First-principles data

[r²SCAN] RhPdZnIn (space group #216), (110)-oriented surface (remark: on (110), next to Pd and Rh): energy of H2's fragments side by side in r2SCAN = -0.78 eV
[r²SCAN] Li6Mg5Ni14Cu4Bi16 (space group R-3m), (0001) surface (remark: on (0001), next to Bi, Cu and Ni): energy of H2's fragments side by side in r2SCAN = 0.35 eV
[r²SCAN] ZrCl₂ (space group #2), (100)-oriented surface (remark: on (100), next to Zr): energy of H2's fragments side by side in r2SCAN = -0.17 eV
[r²SCAN] NbGaSi (space group #43), (010)-oriented surface (remark: on (010), next to Ga and Nb): energy of H2's fragments side by side in r2SCAN = -0.47 eV
[r²SCAN] Pd₈Au₇In₃ (space group #65), (331)-oriented surface (remark: on (331), next to Au and Pd): energy of H2's fragments side by side in r2SCAN = -0.58 eV
[r²SCAN] LiIrGa2 (space group Fm-3m), (111) surface (remark: on (111), nearest to Ga and Ir): energy of H2's fragments side by side in r2SCAN = -0.26 eV
[r²SCAN] Re3GeAs6 (space group I4/mmm), (211) surface (remark: on (211), next to Re): energy of H2's fragments side by side in r2SCAN = -1.00 eV
[r²SCAN] ScTaGe₄ (space group #38), (102)-oriented surface (remark: on the first side of (102), next to Ge and Ta): energy of H2's fragments side by side in r2SCAN = -0.18 eV
[r²SCAN] C49 TiSi₂ (space group #63), (131)-oriented surface (remark: on (131), next to Si and Ti): energy of H2's fragments side by side in r2SCAN = -0.64 eV
[r²SCAN] InTa2WSe6 (space group P-6), (0001) surface (remark: on (0001), next to In): energy of H2's fragments side by side in r2SCAN = 0.96 eV
[r²SCAN] YPdSb (space group #62), (210)-oriented surface (remark: on (210), next to Pd and Y): energy of H2's fragments side by side in r2SCAN = -0.11 eV
[r²SCAN] MnRh2O4 (space group Fd-3m), (111) surface (remark: on (111), next to Rh): energy of H2's fragments side by side in r2SCAN = -1.19 eV
[r²SCAN] Al₅Cr₂V₅O₁₈ (space group #147), (0001)-oriented surface (remark: on (0001), next to Cr and O): energy of H2's fragments side by side in r2SCAN = 0.07 eV
[r²SCAN] Sr₄InO₅ (space group #79), (130)-oriented surface (remark: on (130), next to O and Sr): energy of H2's fragments side by side in r2SCAN = -0.28 eV
[r²SCAN] Pd₅Cu₄Be₉ (space group #123), (110)-oriented surface (remark: on the PdBe side of (110), next to Be and Pd): energy of H2's fragments side by side in r2SCAN = -0.73 eV
[r²SCAN] HfNi₁₅Cu₁₄H₁₆ (space group #75), (001)-oriented surface (remark: on the HfNi4H5 side of (001), next to Hf and Ni): energy of H2's fragments side by side in r2SCAN = -0.25 eV